DFT results

Compound  System  Functional  Remark  log10 of the reaction rate per bond in s⁻¹ at 400 °C, in equilibrium with the gas at 1 bar  log10 of the reaction rate per bond in s⁻¹ at 900 °C, in equilibrium with the gas at 1 bar
amorphous Nb2O5  reaction Nb-O + CH3OH → Nb-OCH3 + H-O of one molecule with one Nb-O bond, at one 2.15 Å bond picked as typical, with the attacked Nb bonded to 6 O, and the leaving O to 3 Nb at angles of 118° and 131° to the bond  transition-state theory on r2SCAN+rVV10  not checked against measurements; a learned potential made the glass; other bonds change too; the search is unsure in glasses with a metal; the attacked bond doesn't fully break; no tunnelling or back reaction  -10.4  -4.6
amorphous Si:H at 10 at.% H concentration (cell composition H12Si108)  reaction Si-Si + HCl → Si-Cl + H-Si of one molecule with one Si-Si bond, at one 2.41 Å bond picked as typical, with the attacked Si bonded to 4 Si, and the leaving Si to 4 Si at angles of 90°, 107° and 118° to the bond  transition-state theory on r2SCAN+rVV10  not checked against measurements; a learned potential made the glass; other bonds change too; some cells of the glass have a lower form; the highest of 2 saddles; no tunnelling or back reaction  2.3  4.1